Calculated properties

crystal	theory	remark	result
melt-quenched amorphous Hf<sub>0.7</sub>Sr<sub>0.3</sub>O<sub>1.7</sub>	r2SCAN with HSE06's shift	a learned potential made the glass	calculated E<sub>Tauc</sub> 5.54 eV; refractive index at a wavelength of 633 nm 1.965
melt-quenched amorphous Se<sub>0.61</sub>As<sub>0.28</sub>In<sub>0.11</sub>	r2SCAN meta-GGA	a learned potential made the glass	zero-frequency dielectric constant 14.8
melt-quenched amorphous Te<sub>0.56</sub>Ga<sub>0.28</sub>Ge<sub>0.16</sub>	r2SCAN meta-GGA	a learned potential made the glass	zero-frequency dielectric constant 19.4
amorphous Zn62In27Sn11 oxide	r2SCAN with HSE06's shift	a learned potential made the glass	refractive index at a wavelength of 633 nm 2.139
melt-quenched amorphous S<sub>0.556</sub>As<sub>0.24</sub>Se<sub>0.114</sub>Ga<sub>0.09</sub>	r2SCAN+D3	a learned potential made the glass	calculated band gap E<sub>g</sub> excluding band-tail states 1.71 eV
melt-quenched amorphous Zr<sub>0.94</sub>Al<sub>0.06</sub>O<sub>1.97</sub>	r2SCAN+rVV10	a learned potential made the glass	mass density 5.402 g cm⁻³; Young's modulus E 143 GPa; mean cationic coordination number ⟨CN⟩ 6.47; average bond length 2.120 Å; formation energy per atom -3.64 eV per atom
melt-quenched amorphous Ti<sub>0.57</sub>La<sub>0.31</sub>Al<sub>0.12</sub>O<sub>1.78</sub>	r2SCAN with HSE06's shift	a learned potential made the glass	calculated E<sub>Tauc</sub> 4.35 eV; refractive index at a wavelength of 633 nm 2.171
amorphous Sb37P15Se26S22	r2SCAN with HSE06's shift	a learned potential made the glass; this method failed a lab check: Tauc gap, between like materials	calculated E<sub>Tauc</sub> 1.18 eV
melt-quenched amorphous Ge<sub>0.27</sub>Se<sub>0.27</sub>S<sub>0.24</sub>As<sub>0.22</sub>	r2SCAN with HSE06's shift	a learned potential made the glass; this method failed a lab check: Tauc gap, between like materials	calculated E<sub>Tauc</sub> 1.42 eV
melt-quenched amorphous Si<sub>0.58</sub>Al<sub>0.37</sub>Y<sub>0.05</sub>O<sub>1.79</sub>	r2SCAN meta-GGA	a learned potential made the glass	zero-frequency dielectric constant 5.37
amorphous Ge28Ga8Se64	r2SCAN with HSE06's shift	a learned potential made the glass; this method failed a lab check: Tauc gap, between like materials	calculated E<sub>Tauc</sub> 1.53 eV
melt-quenched amorphous Zr<sub>0.52</sub>Al<sub>0.22</sub>Ti<sub>0.14</sub>Sc<sub>0.12</sub>O<sub>1.83</sub>	r2SCAN+rVV10	a learned potential made the glass	mass density 4.707 g cm⁻³; Young's modulus E 143 GPa; mean cationic coordination number ⟨CN⟩ 5.94; average bond length 2.045 Å; formation energy per atom -3.54 eV per atom